First-principles data

1. Tl2HgHfTe4 in I-42m: r²SCAN magnetic moment 0.0 μB per atom
2. spinel Cr$_{2}$MgS$_{4}$: GGA-PBE magnetic moment 0.9 μB per atom
3. FeMoO5P in Imma: r2SCAN+U magnetic moment 0.0 μB per atom
4. BaMn4O8 in I4/m: r²SCAN magnetic moment 0.0 μB per atom
5. BeLa$_{3}$O in Pm$\bar{3}$m, No. 221: r²SCAN magnetic moment 0.0 μB per atom
6. Cu$_{2}$GaTe$_{3}$ in Imm2, No. 44: r2SCAN+rVV10 magnetic moment 0.0 μB per atom
7. Co$_{2}$MgO$_{8}$V$_{2}$ in C2/m, No. 12: r2SCAN+U (remark: the magnetic order is undecided) magnetic moment 0.0 μB per atom
8. Cl$_{3}$Ir$_{2}$RhTe$_{3}$ in C2/m, No. 12: r2SCAN+D4 magnetic moment 0.0 μB per atom